1. ordered W0.5Mo0.5S2 (No. 6): PBE+D3(BJ) density 6.409 g cm⁻³, nearest-neighbor distance averaged over all atoms 2.409 angstrom, a-axis lattice constant 5.685 angstrom, unit cell dimension b 3.186 angstrom, unit cell dimension c 11.74 angstrom, lattice parameter β (conventional cell) 96.25 degrees
2. InCuP2O6 (No. 5): MACE-MPA-0+D3(BJ) (machine-learned potential) ΔHf -1.61 eV/atom